With MACE-MPA-0 (machine-learned potential), we obtain for TiNb2CN2 (P-3m1) a formation energy per atom of -1.10 eV atom⁻¹.
Calculations on KHF2 (I4/mcm) with RPBE yield a formation energy per atom of -2.24 eV atom⁻¹. Measurements on KHF2 (I4/mcm) find a formation enthalpy of -221.72 kcal/mol (α, 298 K).